DFT-PBEsol gives the (110) facet of fluorite-type CoSi$_2$ (5.6 Å film) a work function Φ of 4.93 eV. Experimentally, CoSi2 (Fm-3m) has a work function of 4.4 eV (approximate mid-value of reported values).
vdW-DF-cx predicts that the (101) facet of tetragonal CuO [No. 131] (10.1 Å film) has a work function Φ of 5.54 eV. As measured, CuO (C2/c) has a work function of 5.34 eV (photoelectric threshold of semiconductor, surface possibly not fully clean).
DFT-PBE gives the (11-20) surface of TaNbN2 [P-6m2] (5.9 Å film) a work function Φ of 3.77 eV.
DFT-PBE predicts that a thin (001)-oriented layer of ScSb (about 12 Å thick, with Lu for the outermost Sc) has a work function Φ of 4.18 eV.
DFT (LDA) gives the (010) facet of orthorhombic NiSi [No. 59] (8.1 Å film) a work function Φ of 5.13 eV. Experiment gives NiSi (Pnma) a work function of 4.84 eV (approximate value).
DFT-PBEsol predicts that the (001) facet of tetragonal ZrNi$_4$As$_2$ [No. 136] (9.3 Å film) has a work function Φ of 4.57 eV.
rev-vdW-DF2 predicts that a thin (11-20)-oriented layer of HfWC (about 8 Å thick) has a work function Φ of 3.74 eV.
DFT-PBE gives the (110) facet of tetragonal Nb$_2$WCrN$_2$ [No. 99] (6.5 Å film) (remark: doubtful) a work function Φ of 3.81 eV.
DFT-PBE predicts that the (010) surface of IrMoO5 [Amm2] (5.9 Å film) has a work function Φ of 5.55 eV.
DFT-PBE gives a thin (10-10)-oriented layer of NiCu$_2$Al$_3$ (about 7 Å thick ({211} on the underlying cubic axes), with Sn for the outermost Al) a work function Φ of 4.32 eV.
DFT-PBE predicts that the (010) facet of orthorhombic ordered TaAs$_{0.5}$P$_{0.5}$ [No. 44] (5.1 Å film) has a work function Φ of 4.51 eV.
PBEsol+SOC gives a 2D form of NbWS$_2$Se$_2$ (remark: doubtful) a work function Φ of 5.81 eV.
DFT-PBE gives the point defect $\mathrm{Sb_{Ge}}$ in a sheet of GeS (12.5% Sb) (remark: doubtful) a work function Φ of 3.91 eV.
DFT-PBE predicts that the (001) facet of C49 TiSi$_2$ (3.6 Å film) has a work function Φ of 4.32 eV. In experiments on TiSi2 (Fddd), the work function is 3.95 eV.
DFT (LDA) predicts that the (10-10) facet of delafossite AgGaO$_2$ [No. 166] (5.2 Å film) (remark: doubtful) has a work function Φ of 5.69 eV.
DFT-PBE predicts that the (11-20) facet of rhombohedral V$_2$CO [No. 166] (4.4 Å film) has a work function Φ of 3.97 eV.